near-interface Si vacancy in SiO$_2$/Si$_{0.5}$Ge$_{0.5}$(001) with the Si$_{0.5}$Ge$_{0.5}$ strained to match Si, depth in Si$_{0.5}$Ge$_{0.5}$ = 2.2 Å relative to interface 1, first-shell neighbours 2×Ge, 2×Si by TASK (remark: one site in one model; shallow levels aren't counted) => stable charge with the Fermi level at the VBM of Si0.5Ge0.5 0.00 e, stable charge with the Fermi level at the CBM of Si0.5Ge0.5 -2 e